According to harmonic transition-state theory on rev-vdW-DF2, the reaction (CH3)2NNH2* → N(CH3)2* + NH2* on Ir(111) precovered with 3.1 acac per nm² (1.61 nm² cell, acac: acetylacetonate) (remark: this method missed its lab check on clean surfaces' barriers; the layer has a lower arrangement that the search missed; the layer rearranges into a higher form than its reference, and a lower one may exist; the search may have missed a lower arrangement of the layer; any barrier to entering the layer is left out; may be too fast, as any rise to the separated fragments isn't counted) has a common logarithm of the reaction probability per surface collision from the gas phase at 300 °C, layer blocking not included of -4.3.